Calculated properties

Calculations on an ultrathin sheet of HfTeSe4 in P2/m, no. 10 (thickness of 2 layers) with r2SCAN+D3(BJ) yield a conduction band minimum below the vacuum level of 4.60 eV.
With HSE12s+SOC, we obtain for ordered Sn1.25Ge0.75Te in Cm, no. 8 a theoretical Eg of 0.00 eV.
With DFT (LDA), we obtain for the (0 1 0) PbCdSnTe3 surface in Imm2, no. 44 (12.6 Å thick layer) (remark: doubtful: it includes the strain energy of another functional's geometry) a surface energy σ of 0.25 J/m^2.
Calculations on a neutral Ca-on-Mg antisite (next to 2 Ca and 10 Mg) in CaMg14Zr in P-6m2 (32-atom cell) with DFT-PBEsol yield an electronic DOS in a window of about ±0.4 eV centered on the Fermi energy of 0.579 states/eV per atom.
With DFT-PBEsol, we obtain for a Br-for-Se substitution in CuGa2AsSe2 in I-4m2, no. 119 (site fraction 1/10) a substitution energy E_sub of 0.85 eV.
Calculations on a Na-for-Ti substitution in B2 TiRu in Pm-3m, no. 221 (with 3.7% sodium) with DFT-PBEsol yield an electronic DOS in a window of about ±0.4 eV centered on the Fermi energy of 0.299 states/eV per atom.
With M06-SX, we obtain for a neutral S vacancy in GaSI in Pmn21 (36-atom cell) (remark: doubtful) a theoretical max. energy gap near EF of 0.962 eV.
With DFT-PBEsol, we obtain for the (1 1 0) UAu2Al2 surface in Cmme, no. 67 (8.5 Å thick layer) (remark: not the ground state) an electronic DOS in a window of about ±0.2 eV centered on the Fermi energy of 1.926 states/eV per atom and a spin polarization near the Fermi level of 66.11 %.
With DFT-HSE06, we obtain for Pt6Cu5As in Immm, no. 71 a theoretical Eg of 0.00 eV.
With DFT-HSE06, we obtain for La4As2TeS in Imma, no. 74 a theoretical Eg of 0.00 eV.
Calculations on a neutral Y interstitial in Y5Ni2As in Fmmm (32-atom cell) with r2SCAN+rVV10 yield an electronic DOS in a window of about ±0.4 eV centered on the Fermi energy of 0.786 states/eV per atom.
Calculations on an Au-for-Si substitution in wadsleyite-type Zn2SiO4 (site fraction 1/4) with DFT-PBEsol yield a substitution energy E_sub of 10.68 eV.
With rev-vdW-DF2, we obtain for Lu2S2Te in Immm a conduction-band effective mass of 0.52 m₀.
With DFT (LDA), we obtain for Cu substituting for Ni in MnNi2Al4 in R-3m (1 in 8) an electronic DOS in a window of about ±0.4 eV centered on the Fermi energy of 0.594 states/eV per atom, a spin polarization near the Fermi level of -46.43 %, a total magnetic moment per cell of 5.243 μ_B and a maximum local spin moment of 1.391 μ_B.
Calculations on Y2Co3RhB4C2 in C222 with SevenNet-0 (machine-learned potential) yield a bulk modulus B of 198 GPa.
With DFT-PBEsol, we obtain for InAl4PSb4 in I-4, no. 82 a heat of formation of -0.18 eV/atom.
With DFT-HSE06, we obtain for V3WMo4 in P4/mmm an electronic DOS in a window of about ±0.4 eV centered on the Fermi energy of 0.489 states/eV per atom.
With DFT-r2SCAN, we obtain for In4GaAsSb4 in I-4m2, no. 119 a cell parameter a of 4.518 Å, a lattice constant c of 31.91 Å, a mass density of 5.564 g cm⁻³, an average distance from each atom to its closest neighbor of 2.741 Å and a min. internuclear distance of 2.691 Å.
With DFT-r2SCAN, we obtain for Hf2PdAu3 in P4mm a cell parameter a of 3.523 Å, a lattice constant c of 8.662 Å, a mass density of 16.28 g cm⁻³, an average distance from each atom to its closest neighbor of 2.847 Å and a min. internuclear distance of 2.822 Å.
Calculations on the (11-20) Y2SSeH2 surface in P-3m1, no. 164 (5.6 Å thick layer) with r2SCAN+rVV10 yield a surface energy σ of 1.34 J/m^2.
With DFT-PBEsol, we obtain for a vanadium-for-Cr substitution in NbCrPt6 in P4/mmm, no. 123 (site fraction 1/4) an electronic DOS in a window of about ±0.4 eV centered on the Fermi energy of 0.797 states/eV per atom, a spin polarization near the Fermi level of 55.22 %, a total magnetic moment per cell of 12.47 μ_B and a maximum local spin moment of 3.324 μ_B.
With DFT-r2SCAN, we obtain for a neutral interstitial He atom in K2IrF6 in P-3m1, no. 164 (27-atom host supercell) a maximum host-atom displacement of 0.225 Å.
Calculations on a Ra-for-Rb substitution (next to 3 Cu, 4 K, 4 Rb and 3 Sb) in Rb3K2CuSb2 in R-3m, no. 166 (site fraction 1/12) with DFT-HSE06 (remark: doubtful) yield a substitution energy E_sub of 0.46 eV.
Calculations on the (10-10) surface of ScRuIn in P-62m (17.5 Å film) with DFT (LDA) yield an electronic DOS in a window of about ±0.2 eV centered on the Fermi energy of 0.687 states/eV per atom.
With DFT-HSE06, we obtain for the (11-20) LiN3 surface in R-3m, no. 166 (8.1 Å thick layer) an E_vac − E_VBM of 6.66 eV.
With rVV10, we obtain for Mo3VSe7Te in P3m1, no. 156 an electronic DOS in a window of about ±0.4 eV centered on the Fermi energy of 0.221 states/eV per atom, a spin polarization near the Fermi level of -22.53 % and a maximum local spin moment of 0.921 μ_B.
Calculations on Ba2Au in I4/mcm with DFT-PBEsol (remark: without LO-TO splitting) yield a highest Γ-point phonon frequency of 90 1/cm.
With r2SCAN+rVV10, we obtain for LaCoIn5 in P4/mmm, no. 123 an electronic DOS in a window of about ±0.4 eV centered on the Fermi energy of 0.431 states/eV per atom.
With DFT-HSE06, we obtain for a neutral O-site vacancy in Sc3InO2 in Pmmn, no. 59 (24-atom host supercell) an electronic DOS in a window of about ±0.4 eV centered on the Fermi energy of 0.299 states/eV per atom.
Calculations on a neutral Pb vacancy in a sheet of In2PbF4 (28-atom cell) with DFT-HSE06 (remark: doubtful) yield an E_vac − E_VBM of 5.33 eV.
With DFT-HSE06, we obtain for a (110)-oriented slab of Y2CuGa (roughly 7 Å in thickness, outermost Ga sites occupied by Al) an electronic DOS in a window of about ±0.2 eV centered on the Fermi energy of 0.470 states/eV per atom.
Calculations on the (1 1 0) FePdNi4 surface in C2/m, no. 12 (12.8 Å thick layer) with DFT-PBEsol yield a surface energy σ of 2.59 J/m^2.